| Formula | Case | Method | Remark | Result |
|---|---|---|---|---|
| adsorbed CH3N(CH2)CH2CN(CH3)CH3 on Ni(111) | - | optB88-vdW//rev-vdW-DF2 | the same calculation in rev-vdW-DF2 missed its lab check | energy of formation from CH4(g), NH3(g) and H2(g) 5.12 eV |
| gaseous NsBu2 | name: di-sec-butylaminyl radical | binary-encounter-Bethe (BEB) theory on Hartree-Fock orbitals with an ωB97M-V threshold | not checked against measurements | electron-impact total ionization cross section (TICS) at 10 eV 0.118 Å²; electron-impact total ionization cross section (TICS) at 12 eV 0.357 Å²; electron-impact total ionization cross section (TICS) at 15 eV 1.91 Å²; electron-impact total ionization cross section (TICS) at 20 eV 6.75 Å²; electron-impact total ionization cross section (TICS) at 30 eV 14.3 Å²; electron-impact total ionization cross section (TICS) at 50 eV 21.0 Å² |
| clean α-Al2O3(0001) | surface Al atom (bonded to 3 O, and to N of the adsorbate; 0.4 Å above the adsorbate-free surface's top heavy atom) beside intact adsorbed SiMe3(NMe2), surface coverage 0.73 nm⁻² | HSE06 ΔSCF on r2SCAN+rVV10 geometries | its lab check passed, but had no case like this; its calibration, in a metal, may not carry over | BE(Al 2p3/2) relative to E_vac of the surface prior to adsorption (single-line experimental calibration) 78.07 eV |
| gas-phase ion-pair formation e⁻ + Hf(OMe)4(PH3) → Hf(OMe)4⁻ + PH3⁺ + e⁻ | - | r2SCAN-D4//ωB97X-D3(BJ) | not checked against measurements | 0 K thermochemical threshold energy 10.40 eV |